First-principles data

1. WMo3Te2S6 in Pm: PW91 (remark: doubtful: it includes the strain energy of another functional's geometry) mixing enthalpy with respect to Pmm2 WMo3Te8 and Pmm2 WMo3S8 18.39 meV atom⁻¹